With rev-vdW-DF2, we obtain for cyclo-C(CH2CH3)CH2CH2CH2CH2CH2_ads at the Mo(321) surface a shortest C–Mo bond length between adsorbate and surface of 2.33 Å, a shortest H–Mo bond length between adsorbate and surface of 1.96 Å, a r_max(C–C), adsorbate-internal bonds of 1.54 Å and a d_max(C-H) within the adsorbate of 1.19 Å.